RbSb2 [C2/m] by DFT (r2SCAN) -> formation energy from the elements -0.4 eV/atom
Nb2BaO6 [Cm] by DFT (r2SCAN) -> formation energy from the elements -3.1 eV/atom
Ta4Ti3 [P6/mmm] by DFT (r2SCAN) -> formation energy from the elements 0.2 eV/atom
SnIn3O6 [R-3] by r2SCAN+rVV10 -> formation energy from the elements -1.8 eV/atom